Simulation summary

A (103) slab of hafnium titanium nitride Hf2TiN [#71] was studied in r²SCAN, where its E_surf equals 1.9 J m-2.